Simulation summary

When Y3Pd2AgIn3 (P-62m) is calculated with r²SCAN, the heat of formation is -0.78 eV/atom.
When tetragonal Hf2ZnZr (P4/mmm, tetragonal) is calculated with r²SCAN, the ε″ (interband, 0.5 eV) is 38, the ε″ (interband, 0.75 eV) is 43, the ε″ (interband, 1 eV) is 36, the ε″ (interband, 1.25 eV) is 26, the ε″ (interband, 1.5 eV) is 26 and the ε″ (interband, 2 eV) is 23.
We ran r2SCAN+rVV10 on orthorhombic CsI5 (Cmcm, orthorhombic) and found that its Vzz(Cs) is -0.41 ×10²¹ V/m², its cesium electric field gradient (EFG) asymmetry parameter is 0.18, its Cs quadrupolar coupling magnitude is 0.034 MHz and its highest Cs NQR frequency is 0.007 MHz.
We ran r²SCAN on Ti2Pt8Si (Immm) and found that its free-carrier plasma energy without interband screening is 1.98 eV, its lowest principal unscreened plasma frequency is 1.78 eV, its lowest plasmon energy is 23.45 eV, its percentage of solar radiation absorbed by an opaque slab is 41 %, its light transmittance τv of a 10 nm layer is 13 % and its hyperbolic bandwidth is 0.00 eV.
When rhombohedral In2Ir3Zr2 (R-3m, rhombohedral) is calculated with r²SCAN, the reflection dip wavelength λ_dip is 440 nm and the reflectivity at the bottom of the spectral dip is 41 %.
We ran r2SCAN+rVV10 shifted to the HSE06 gap on tetragonal Br4CuNa3 (I-42m, tetragonal) and found that its long-wavelength refractive index is 1.63, its high-frequency dielectric constant is 2.67, its refractive index n (λ = 589 nm) is 1.66, its birefringence Δn at long wavelengths is 0.004, its 589 nm birefringence is 0.004 and its V-number is 29.
When orthorhombic CuHfInTe3 (Cmcm, orthorhombic) is calculated with r2SCAN+rVV10, the calculated min. direct gap is 0.18 eV and the calculated electronic band gap Eg with SOC included is 0.00 eV.
When monoclinic K3LuO8V2 (P2_1/m, monoclinic) is calculated with HSE, the calculated min. direct gap is 5.17 eV and the calculated electronic band gap Eg with SOC included is 5.10 eV.
When orthorhombic NiSc3 (Pnma, orthorhombic) is calculated with r²SCAN, the volume-normalized absorption cross section of a small nanosphere in water (400–700 nm) is 17 μm²/μm³ and the volume-normalized absorption cross section of a small nanosphere in water (700–1350 nm) is 5.0 μm²/μm³.
When rhombohedral La3Rb4S8Tl (R-3m, rhombohedral) is calculated with r2SCAN+rVV10, the 4p-projected electron count per Rb site in the occupied bands is 6.0, the occupied Rb 4p band center relative to the valence band maximum is -9.81 eV, the 6s-projected electron count per Tl site in the occupied bands is 1.2, the occupied Tl 6s band center relative to the valence band maximum is -5.02 eV, the 6p-projected electron count per Tl site in the occupied bands is 1.4 and the 5d-projected electron count per La site in the occupied bands is 1.7.
When tetragonal AgMg4Sc3 (P4/mmm, tetragonal) is calculated with r²SCAN, the average Bader charge of Sc is 0.85 e, the average Bader charge of Mg is -0.10 e and the average Bader charge of Ag is -2.15 e.
When rhombohedral Li2NpO6Tl (R3, rhombohedral) is calculated with r2SCAN with spin–orbit coupling, the SOC-induced valence-band spin splitting is 36 meV, the valence-band spin-splitting strength αv is 0.17 eV Å, the spin-orbit-induced spin splitting in the conduction band is 22 meV and the spin-splitting parameter α of the conduction band is 0.09 eV Å.
We ran r²SCAN on K2UTe3O12 (R-3m) and found that its 3p-projected electron count per K site in the occupied bands is 6.0, its mean energy of the filled potassium 3p states measured from the Fermi level is -14.58 eV, its 6d-projected electron count per U site in the occupied bands is 1.5, its mean energy of the filled uranium 6d states measured from the Fermi level is -5.46 eV, its 5f-projected electron count per U site in the occupied bands is 2.6 and its mean energy of the filled uranium 5f states measured from the Fermi level is -2.42 eV.
We ran r²SCAN on orthorhombic Ir3Pt2V3 (Immm, orthorhombic) and found that its V/N is 14.0 A^3/atom.
We ran r²SCAN on orthorhombic AgGa6In (Pmm2, orthorhombic) and found that its 4d-projected electron count per Ag site in the occupied bands is 9.7, its mean energy of the filled silver 4d states measured from the Fermi level is -5.14 eV, its 5s-projected electron count per In site in the occupied bands is 1.1, its mean energy of the filled indium 5s states measured from the Fermi level is -5.04 eV, its 5p-projected electron count per In site in the occupied bands is 1.7 and its mean energy of the filled indium 5p states measured from the Fermi level is -4.38 eV.
When monoclinic BrClI2Rb4 (P2/m, monoclinic) is calculated with HSE, the calculated Eg is 4.85 eV.
We ran r²SCAN on tetragonal AuRhTa2 (P4mm, tetragonal) and found that its calculated Eg is 0.00 eV.
When tetragonal GaNiV2 (P4/mmm, tetragonal) is calculated with r²SCAN, the largest local spin moment inside an integration sphere is 1.03 μB and the energy by which the best altermagnetic configuration is favored over the best non-altermagnetic one is -6.0 meV per magnetic atom.
We ran r²SCAN on cubic CoCrTaTi (F-43m, cubic) and found that its volume-normalized absorption cross section of a small nanosphere in water (400–700 nm) is 9.3 μm²/μm³ and its volume-normalized absorption cross section of a small nanosphere in water (700–1350 nm) is 3.6 μm²/μm³.
When trigonal Ga6La2Mg (P-3m1, trigonal) is calculated with r²SCAN, the shear modulus G is 45.1 GPa, the Young's modulus E is 111 GPa, the Poisson's ratio is 0.23, the density is 6.28 g/cm3, the K is 67.3 GPa and the universal anisotropy index A^U is 0.20.
When monoclinic CoLa2O6Sn (C2/m, monoclinic) is calculated with r2SCAN+U, the conduction-band effective mass is 44.00 m_0.
When Ce6TiSi2S14 (P3) is calculated with r²SCAN, the V/N is 22.9 A^3/atom.
We ran r²SCAN on tetragonal Mn3Rh4Si (I4/mmm, tetragonal) and found that its average Bader charge of Mn is 0.84 e, its average Bader charge of Rh is -0.78 e and its average Bader charge of Si is 0.60 e.
When trigonal Cl6RbScZn (P-31c, trigonal) is calculated with r2SCAN+rVV10 shifted to the HSE06 gap, the no(589 nm) is 1.74 and the index of refraction along c at a wavelength of 589 nm is 1.71.